DFT results

PBE0-D3(BJ) on r2SCAN+rVV10 geometries predicts that one N2 molecule in La2Si2O7 in the amorphous state (at one cell's bottleneck, in a ring of 4 La, 1 Si and 5 O atoms, centred 0.95 Å from the nearest atom of the undisturbed glass, closest contact N to O 2.40 Å) (remark: not checked against measurements; a learned potential made the glass; bonds of the glass change; a lower path may be missing) has an activation energy for permeation, from the gas phase to the top of the easiest path through the glass of 2.51 eV and an ETS − E_min for diffusion (TS: highest point of the easiest path through the glass, min: lowest-energy site) of 1.95 eV.

PBE0-D3(BJ) on r2SCAN+rVV10 geometries predicts that one Ar atom in Sc2O3 in the amorphous state (at one cell's bottleneck, in a ring of 4 Sc and 4 O atoms, centred 1.71 Å from the nearest atom of the undisturbed glass, closest contact Ar to O 2.35 Å) (remark: not checked against measurements; a learned potential made the glass; bonds of the glass change; a lower path may be missing) has an activation energy for permeation, from the gas phase to the top of the easiest path through the glass of 4.85 eV and an ETS − E_min for diffusion (TS: highest point of the easiest path through the glass, min: lowest-energy site) of 2.44 eV.

r2SCAN+rVV10 predicts that one He atom in Hf2Si2O5N2 in the amorphous state (at one cell's bottleneck, in a ring of 1 Hf, 5 Si, 4 N and 2 O atoms, centred 1.98 Å from the nearest atom of the undisturbed glass, closest contact He to O 2.17 Å) (remark: not checked against measurements; a learned potential made the glass) has an activation energy for permeation, from the gas phase to the top of the easiest path through the glass of 0.56 eV, an ETS − E_min for diffusion (TS: highest point of the easiest path through the glass, min: lowest-energy site) of 0.55 eV and a ZPVE contribution to the permeation energy barrier of 0.06 eV.

r2SCAN+rVV10 gives one HF molecule in amorphous organosilica (SiCOH) with a quarter of its siloxane linkages replaced by Si-CH2-Si (represented by Si32C16O48H32) (at one cell's bottleneck, in a ring of 8 Si, 2 C and 6 O atoms, centred 2.17 Å from the nearest atom of the undisturbed glass, closest contact H to O 1.57 Å) (remark: not checked against measurements; the glass is a bond-switching model) an activation energy for permeation, from the gas phase to the top of the easiest path through the glass of -0.04 eV, an ETS − E_min for diffusion (TS: highest point of the easiest path through the glass, min: lowest-energy site) of 0.55 eV and a ZPVE contribution to the permeation energy barrier of 0.09 eV.

PBE0-D3(BJ) on r2SCAN+rVV10 geometries predicts that one He atom in As2Se3 in the amorphous state (one amorphous cell, at the diffusion path's bottleneck, nearest atom 2.08 Å from its center in the gas-free matrix, minimum penetrant–matrix distance He–Se 2.61 Å) (remark: not checked against measurements; a learned potential made the glass; a lower path may be missing) has an activation energy for permeation, from the gas phase to the top of the easiest path through the glass of 0.49 eV and an ETS − E_min for diffusion (TS: highest point of the easiest path through the glass, min: lowest-energy site) of 0.49 eV.

r2SCAN+rVV10 gives one He atom in Y2Si2O7 in the amorphous state (at one cell's bottleneck, in a ring of 3 Y, 3 Si and 6 O atoms, centred 1.92 Å from the nearest atom of the undisturbed glass, closest contact He to O 2.19 Å) (remark: not checked against measurements; a learned potential made the glass) an activation energy for permeation, from the gas phase to the top of the easiest path through the glass of 0.82 eV, an ETS − E_min for diffusion (TS: highest point of the easiest path through the glass, min: lowest-energy site) of 0.77 eV and a ZPVE contribution to the permeation energy barrier of 0.07 eV.

rev-vdW-DF2 on r2SCAN+rVV10 geometries predicts that one H2O molecule in MgSiO3 in the amorphous state (at one cell's bottleneck, in a ring of 2 Mg, 5 Si and 7 O atoms, centred 1.75 Å from the nearest atom of the undisturbed glass, closest contact H to O 1.85 Å) (remark: not checked against measurements; a learned potential made the glass; for the intact gas, which may also react with the glass; one of the path's saddles is unconfirmed, so the barrier may be too low; a lower path may be missing) has an activation energy for permeation, from the gas phase to the top of the easiest path through the glass of 1.42 eV and an ETS − E_min for diffusion (TS: highest point of the easiest path through the glass, min: lowest-energy site) of 2.14 eV.

r2SCAN on r2SCAN+rVV10 geometries predicts that one Kr atom in SnO2 in the amorphous state (at one cell's bottleneck, in a ring of 6 Sn and 6 O atoms, centred 1.59 Å from the nearest atom of the undisturbed glass, closest contact Kr to O 2.48 Å) (remark: not checked against measurements; a learned potential made the glass; bonds of the glass change; a lower path may be missing) has an activation energy for permeation, from the gas phase to the top of the easiest path through the glass of 6.70 eV and an ETS − E_min for diffusion (TS: highest point of the easiest path through the glass, min: lowest-energy site) of 3.96 eV.

PBE0-D3(BJ) on r2SCAN+rVV10 geometries gives one NH3 molecule in SiN:H (Si-rich, amorphous, H content 13 at.%, model Si52N56H16) (one amorphous cell, at the diffusion path's bottleneck, nearest atom 1.74 Å from its center in the gas-free matrix, minimum penetrant–matrix distance H–N 1.57 Å) (remark: not checked against measurements; the glass is a bond-switching model; for the intact gas, which may also react with the glass; the gas reacts beyond the saddle; a lower path may be missing) an activation energy for permeation, from the gas phase to the top of the easiest path through the glass of 4.12 eV and an ETS − E_min for diffusion (TS: highest point of the easiest path through the glass, min: lowest-energy site) of 4.83 eV.

rev-vdW-DF2 on r2SCAN+rVV10 geometries gives one triplet O2 molecule in amorphous GeSe2 (at one cell's bottleneck, centred 2.12 Å from the nearest atom of the undisturbed glass, closest contact O to Se 2.76 Å) (remark: not checked against measurements; a learned potential made the glass; the search can miss sites where the gas takes an electron or reacts; the top is approximate, as no saddle converged) an activation energy for permeation, from the gas phase to the top of the easiest path through the glass of 0.46 eV and an ETS − E_min for diffusion (TS: highest point of the easiest path through the glass, min: lowest-energy site) of 0.69 eV.

rev-vdW-DF2 on r2SCAN+rVV10 geometries gives one Ne atom in TiSi2O6 in the amorphous state (remark: not checked against measurements; a learned potential made the glass) a 5-cell median of the bottleneck energy on the easiest permeation path through the glass, relative to the permeant in vacuum of 0.53 eV.

r2SCAN on r2SCAN+rVV10 geometries gives one Ne atom in LaAlO3 in the amorphous state (remark: not checked against measurements; a learned potential made the glass; in some cells the top is approximate, as no saddle converged) a 5-cell median of the bottleneck energy on the easiest permeation path through the glass, relative to the permeant in vacuum of 1.95 eV.

rev-vdW-DF2 on r2SCAN+rVV10 geometries predicts that one Kr atom in Si22C22O33H66 model of organosilicate glass (SiCOH) with a methyl-to-silicon ratio of 1 (one amorphous cell, at the diffusion path's bottleneck, nearest atom 1.96 Å from its center in the gas-free matrix, minimum penetrant–matrix distance Kr–H 2.66 Å) (remark: not checked against measurements; the glass is a bond-switching model) has an activation energy for permeation, from the gas phase to the top of the easiest path through the glass of 0.83 eV and an ETS − E_min for diffusion (TS: highest point of the easiest path through the glass, min: lowest-energy site) of 0.97 eV.

r2SCAN on r2SCAN+rVV10 geometries gives one He atom in x = 1.5 composition of a-SiOₓ modeled by Si44O66 (at one cell's bottleneck, in a ring of 7 Si and 5 O atoms, centred 2.28 Å from the nearest atom of the undisturbed glass, closest contact He to O 2.38 Å) (remark: not checked against measurements; the glass is a bond-switching model) an activation energy for permeation, from the gas phase to the top of the easiest path through the glass of 0.22 eV and an ETS − E_min for diffusion (TS: highest point of the easiest path through the glass, min: lowest-energy site) of 0.22 eV.

r2SCAN+rVV10 gives one Kr atom in GeS2 in the amorphous state (remark: not checked against measurements; a learned potential made the glass; in some cells what the saddle joins is unconfirmed, or the barrier is only a lower bound for its path) a 5-cell median of the bottleneck energy on the easiest permeation path through the glass, relative to the permeant in vacuum of 0.67 eV, a ZPE-corrected Ea for permeation (energy maximum on the lowest-barrier route through the amorphous solid, relative to the free gaseous permeant, median of 5 cells) of 0.68 eV, a median diffusion barrier over 5 cells (highest point on the lowest-barrier path through the glass, relative to the lowest-energy site) of 0.99 eV and a ZPE-corrected Ea for diffusion (energy maximum on the lowest-barrier route through the amorphous solid, relative to the deepest site, median of 5 cells) of 1.00 eV.

r2SCAN on r2SCAN+rVV10 geometries predicts that one H2 molecule in amorphous Ta3N5 (at one cell's bottleneck, in a ring of 4 Ta and 4 N atoms, centred 1.9 Å from the nearest atom of the undisturbed glass, closest contact H to N 1.90 Å) (remark: not checked against measurements; a learned potential made the glass; bonds of the glass change; for the intact gas, which may also react with the glass) has an activation energy for permeation, from the gas phase to the top of the easiest path through the glass of 1.64 eV and an ETS − E_min for diffusion (TS: highest point of the easiest path through the glass, min: lowest-energy site) of 1.63 eV.

PBE0-D3(BJ) on r2SCAN+rVV10 geometries gives one triplet O2 molecule in Nb2O5 in the amorphous state (diffusion bottleneck in a single cell, its center 1.9 Å from the closest atom of the guest-free glass, closest contact d(O···O) = 2.32 Å) (remark: not checked against measurements; a learned potential made the glass; the search can miss sites where the gas takes an electron or reacts; what the saddle joins is unconfirmed; the top is approximate, as no saddle converged) an activation energy for permeation, from the gas phase to the top of the easiest path through the glass of 2.53 eV and an ETS − E_min for diffusion (TS: highest point of the easiest path through the glass, min: lowest-energy site) of 2.44 eV.

PBE0-D3(BJ) on r2SCAN+rVV10 geometries gives one Ne atom in HfAl2O5 in the amorphous state (at one cell's bottleneck, in a ring of 3 Al, 1 Hf and 4 O atoms, centred 2.01 Å from the nearest atom of the undisturbed glass, closest contact Ne to O 2.18 Å) (remark: not checked against measurements; a learned potential made the glass; bonds of the glass change) an activation energy for permeation, from the gas phase to the top of the easiest path through the glass of 2.53 eV and an ETS − E_min for diffusion (TS: highest point of the easiest path through the glass, min: lowest-energy site) of 2.20 eV.

rev-vdW-DF2 on r2SCAN+rVV10 geometries gives one Ne atom in Al3O3N in the amorphous state (one amorphous cell, at the diffusion path's bottleneck, nearest atom 1.84 Å from its center in the gas-free matrix, minimum penetrant–matrix distance Ne–Al 2.04 Å) (remark: not checked against measurements; a learned potential made the glass; bonds of the glass change; what the saddle joins is unconfirmed; the barrier is only a lower bound for its path) an activation energy for permeation, from the gas phase to the top of the easiest path through the glass of 3.35 eV and an ETS − E_min for diffusion (TS: highest point of the easiest path through the glass, min: lowest-energy site) of 2.52 eV.

rev-vdW-DF2 on r2SCAN+rVV10 geometries gives one He atom in MgAl2O4 in the amorphous state (at one cell's bottleneck, in a ring of 2 Al, 2 Mg and 4 O atoms, centred 1.87 Å from the nearest atom of the undisturbed glass, closest contact He to Al 2.05 Å) (remark: not checked against measurements; a learned potential made the glass) an activation energy for permeation, from the gas phase to the top of the easiest path through the glass of 1.26 eV and an ETS − E_min for diffusion (TS: highest point of the easiest path through the glass, min: lowest-energy site) of 1.17 eV.

PBE0-D3(BJ) on r2SCAN+rVV10 geometries predicts that one Ar atom in WO3 in the amorphous state (one amorphous cell, at the diffusion path's bottleneck, nearest atom 2.71 Å from its center in the gas-free matrix, minimum penetrant–matrix distance Ar–O 2.97 Å) (remark: not checked against measurements; a learned potential made the glass; its cells are open ones, with large voids; a lower path may be missing; the top is approximate, as no saddle converged) has an activation energy for permeation, from the gas phase to the top of the easiest path through the glass of -0.09 eV and an ETS − E_min for diffusion (TS: highest point of the easiest path through the glass, min: lowest-energy site) of 0.17 eV.

rev-vdW-DF2 on r2SCAN+rVV10 geometries gives one NH3 molecule in GeO2 in the amorphous state (at one cell's bottleneck, in a ring of 11 Ge and 11 O atoms, centred 2.21 Å from the nearest atom of the undisturbed glass, closest contact H to O 1.84 Å) (remark: not checked against measurements; a learned potential made the glass; a lower path may be missing) an activation energy for permeation, from the gas phase to the top of the easiest path through the glass of 0.32 eV and an ETS − E_min for diffusion (TS: highest point of the easiest path through the glass, min: lowest-energy site) of 1.42 eV.

rev-vdW-DF2 on r2SCAN+rVV10 geometries gives one H2O molecule in amorphous Si4O5N2 (at one cell's bottleneck, in a ring of 7 Si, 3 N and 4 O atoms, centred 2.07 Å from the nearest atom of the undisturbed glass, closest contact H to O 1.73 Å) (remark: not checked against measurements; a learned potential made the glass; for the intact gas, which may also react with the glass; a lower path may be missing) an activation energy for permeation, from the gas phase to the top of the easiest path through the glass of 1.00 eV and an ETS − E_min for diffusion (TS: highest point of the easiest path through the glass, min: lowest-energy site) of 1.56 eV.

r2SCAN+rVV10 predicts that one NO molecule in low-density a-SiO2 (at one cell's bottleneck, in a ring of 8 Si and 8 O atoms, centred 2.39 Å from the nearest atom of the undisturbed glass, closest contact N to O 2.58 Å) (remark: not checked against measurements; the glass is a bond-switching model; the search can miss sites where the gas takes an electron or reacts) has an activation energy for permeation, from the gas phase to the top of the easiest path through the glass of 0.27 eV, an ETS − E_min for diffusion (TS: highest point of the easiest path through the glass, min: lowest-energy site) of 0.58 eV and a ZPVE contribution to the permeation energy barrier of 0.04 eV.